DFT results

DFT-LDA predicts that AsO4Sc5 (Immm) has an average DOS within approximately ±0.2 eV of the Fermi level of 0.483 states/eV per atom.